Compound & System & Functional & Remark & ¹⁷O QCC (C_Q) [MHz] \\
\hline
non-crystalline In-Zn oxide of metal composition In:Zn = 1:3 & O atom (bonded to 1 In and 3 Zn; 3.76 Å from the defect) at an O vacancy (charge +2; the missing O was bonded to 3 In and 1 Zn; nearest metals In at 2.0 Å, In at 2.2 Å, In at 2.6 Å, Zn at 2.8 Å and Zn at 2.9 Å) & HSE06 on r²SCAN geometries & such values missed their lab check; a learned potential made the glass; includes a lasting rearrangement of the glass & -2.92 \\